First-principles data

| Formula | Symmetry | System | Method | Result |
|---|---|---|---|---|
| Pt3Pd2 | R-3m | - | GGA-PBE | near-Fermi-level density of states (DOS, window half-width ≈ 0.2 eV) 1.783 states/eV per atom |
| Al1 Au1 Ni2 Sb2 | R3m | substitutional tin on the antimony site (4-fold site), 1-in-8 replacement | GGA-PBEsol | near-Fermi-level density of states (DOS, window half-width ≈ 0.4 eV) 0.410 states/eV per atom |